Relaxed structures from a DFT study of an extra O atom in amorphous Zr41Si11N48

They can include metastable forms, forms that only their symmetry keeps from distorting, and reference structures, such as a clean host or a free molecule. Many lattices were held, and may come from another functional. Learned potentials proposed many of the starting structures, and made any amorphous part.

A cell of the glass after its guest was taken out (54 N, 12 Si and 46 Zr atoms), relaxed in r2SCAN:
112
Lattice="11.8506 0.2072 -0.4821 0.2097 12.0789 -0.1527 -0.4848 -0.1448 11.5306" pbc="T T T"
Zr 4.603 5.156 0.402
N 3.182 6.833 0.454
N 10.61 2.752 0.637
Zr 0.358 1.104 0.745
N 2.305 9.382 0.757
Zr 7.599 6.271 0.86
Zr 0.297 9.973 0.883
N 7.413 0.602 1.006
Zr 11.042 4.758 0.977
N 10.095 9.631 1.234
Zr 5.474 1.787 1.289
N 1.443 4.304 1.331
Si 3.565 8.345 1.325
Zr 3.384 11.28 1.334
Zr 8.544 2.746 1.416
N 4.998 9.317 1.422
Zr 6.485 10.761 1.492
N 8.897 4.89 1.618
Zr 9.539 11.77 1.584
N 11.692 11.974 1.667
N 4.248 3.415 1.796
N 2.001 1.067 1.964
N 5.703 5.896 1.968
Zr 2.172 6.129 2.34
N 4.955 0.089 2.443
Si 11.554 6.943 2.443
N 7.823 7.489 2.515
N 6.741 2.956 2.565
Zr 2.459 3.016 2.759
N 3.406 7.825 3.007
Zr 9.239 8.878 2.966
N 8.065 10.662 2.958
N 9.227 1.559 3.075
N 2.893 10.969 3.339
Zr 5.247 4.396 3.448
Zr 5.68 7.621 3.468
Zr 1.066 0.09 3.684
N 3.006 4.877 3.72
Zr 9.038 5.905 3.732
N 0.684 3.039 4.218
Zr 4.533 12.047 4.337
Zr 7.329 2.087 4.389
Zr 10.538 2.236 4.46
N 10.289 4.379 4.496
Si 0.022 4.647 4.454
Zr 2.663 9.171 4.513
N 9.767 7.66 4.613
N 3.327 1.803 4.717
N 5.149 6.151 4.809
N 0.6 9.63 4.786
Zr 7.411 10.699 4.981
N 6.795 8.657 5.122
N 6.077 3.51 5.272
N 6.307 0.619 5.504
Zr 0.017 7.695 5.548
N 0.245 0.73 5.643
N 8.14 5.643 5.58
N 0.788 5.655 5.586
Zr 3.048 5.894 5.582
Si 5.184 9.531 5.694
N 8.91 2.308 5.867
Zr 1.88 2.374 5.992
N 2.298 7.757 6.066
Zr 8.461 7.82 6.338
Si 9.631 10.489 6.34
Zr 0.364 10.969 6.357
Zr 9.397 4.214 6.537
Zr 6.205 5.452 6.476
Si 3.165 11.071 6.655
Zr 5.234 2.219 6.817
N 2.627 4.235 6.91
N 11.54 3.473 6.979
Zr 8.2 0.838 7.305
Zr 0.632 5.07 7.621
Si 10.841 7.295 7.632
N 4.473 6.538 7.747
Zr 3.542 8.447 7.715
N 5.5 3.987 7.84
N 7.41 6.736 7.899
Zr 5.441 11.241 8.009
Si 8.053 10.251 8.155
Si 3.009 1.131 8.387
N 6.421 1.269 8.375
N 0.38 11.413 8.39
Zr -0.075 1.46 8.561
N 8.538 4.149 8.642
Zr 3.647 4.82 8.601
N 9.763 1.166 8.717
N 5.118 9.23 9.092
Zr 10.495 11.148 9.091
N 2.052 8.783 9.176
Zr 9.184 6.052 9.283
Zr 6.156 7.266 9.331
N 1.701 5.504 9.463
Zr 1.963 10.836 9.538
Zr 6.48 3.588 9.584
Zr 9.647 2.909 10.002
N 10.96 8.982 10.234
Si 6.247 9.924 10.226
Zr 1.089 7.531 10.31
N 0.108 2.203 10.421
Si 3.732 2.625 10.373
Zr 7.298 0.335 10.474
N 10.651 4.936 10.486
Si 3.988 0.178 10.605
N 5.683 5.421 10.567
N 8.036 7.122 10.703
N 7.724 2.432 10.808
Zr 0.924 4.032 10.804
Zr 8.949 9.07 10.822
N 9.292 11.452 10.939
N 0.47 11.318 11.05

A cell of the glass after its guest was taken out (54 N, 12 Si and 46 Zr atoms), relaxed in r2SCAN:
112
Lattice="11.8506 0.2072 -0.4821 0.2097 12.0789 -0.1527 -0.4848 -0.1448 11.5306" pbc="T T T"
Zr 4.639 5.101 0.419
N 3.268 6.775 0.436
N 10.609 2.769 0.65
Zr 0.395 1.077 0.834
Zr 7.606 6.25 0.854
N 2.119 9.087 0.901
Zr 0.27 9.937 0.869
N 7.423 0.585 0.996
Zr 11.027 4.779 0.974
Zr 5.464 1.796 1.246
N 4.856 9.444 1.239
N 10.038 9.608 1.155
Zr 3.259 11.204 1.243
N 1.43 4.317 1.338
Si 3.582 8.292 1.311
Zr 8.553 2.738 1.4
Zr 6.433 10.789 1.438
N 8.901 4.884 1.629
Zr 9.496 11.746 1.554
N 11.639 11.923 1.648
N 4.223 3.382 1.854
N 5.73 5.83 2.005
N 1.91 1.086 2.155
Zr 2.172 6.15 2.315
N 4.889 0.118 2.351
N 6.745 2.935 2.548
Si 11.561 6.97 2.452
N 7.802 7.466 2.514
Zr 2.398 3.045 2.774
Zr 9.215 8.855 2.912
N 8.034 10.637 2.919
N 3.534 7.796 3.007
N 9.255 1.543 3.055
N 2.925 10.925 3.293
Zr 5.241 4.337 3.47
Zr 5.691 7.53 3.541
Zr 1.166 11.908 3.596
N 2.964 4.924 3.725
Zr 9.039 5.902 3.735
Zr 7.385 2.05 4.34
N 0.728 3.127 4.322
Zr 4.527 12.06 4.259
Zr 10.581 2.248 4.425
N 10.29 4.381 4.506
Si 0.019 4.712 4.497
Zr 2.722 9.159 4.473
N 9.768 7.678 4.592
N 0.664 9.809 4.728
N 3.521 1.873 4.9
N 5.129 6.093 4.859
Zr 7.427 10.68 4.958
N 6.789 8.643 5.134
N 6.171 3.495 5.272
N 6.334 0.597 5.436
N 8.132 5.654 5.577
N 0.72 5.766 5.628
Zr 2.994 5.925 5.584
Zr -0.005 7.798 5.561
N 0.268 0.731 5.66
Si 5.191 9.538 5.675
N 8.961 2.277 5.828
Zr 1.924 2.389 6.016
N 2.272 7.825 6.066
Zr 8.453 7.8 6.331
Si 9.679 10.467 6.306
Zr 0.435 11.002 6.444
Zr 9.379 4.181 6.527
Zr 6.203 5.413 6.502
Zr 5.222 2.191 6.683
Si 3.204 11.111 6.652
N 2.534 4.299 6.903
N 11.472 3.546 7.082
Zr 8.202 0.837 7.267
Zr 0.569 5.145 7.657
Si 10.8 7.386 7.686
Zr 3.549 8.461 7.722
N 5.415 3.937 7.814
N 4.446 6.538 7.787
N 7.384 6.72 7.902
Zr 5.479 11.25 7.97
Si 8.064 10.249 8.105
N 6.433 1.257 8.33
Si 3.022 1.229 8.423
N 0.373 11.452 8.5
Zr -0.094 1.503 8.593
N 8.476 4.119 8.63
Zr 3.598 4.796 8.587
N 9.744 1.197 8.687
Zr 10.419 11.162 9.034
N 5.15 9.223 9.059
N 2.126 8.823 9.242
Zr 9.146 6.028 9.261
Zr 6.123 7.238 9.332
Zr 6.483 3.556 9.521
N 1.659 5.517 9.48
Zr 2.054 10.903 9.483
Zr 9.64 2.9 10.024
N 10.991 9.117 10.154
Si 6.244 9.935 10.21
Zr 7.279 0.336 10.444
Si 3.663 2.628 10.411
Zr 1.127 7.576 10.36
Si 4.118 0.173 10.543
N 0.09 2.17 10.471
N 10.613 4.917 10.476
N 5.719 5.389 10.581
N 8.044 7.118 10.695
Zr 8.94 9.059 10.744
N 7.695 2.431 10.81
Zr 0.921 4.016 10.806
N 9.334 11.489 10.883
N 0.976 11.313 11.321
